Simulation summary

According to r2SCAN with HSE06 band edges, a missing barium atom in double perovskite Ba2ScSbO6 (remark: further charges may be stable) has an unpaired-spin count for q = -1 of 1 and an unpaired-spin count for q = -2 of 0.00.
According to r2SCAN+rVV10 with HSE06 band edges, O on Sb's site in hexagonal antiperovskite Ba3SbN (P63/mmc) has an unpaired-spin count for q = +1 of 0.00 and an unpaired-spin count for q = 0 of 1.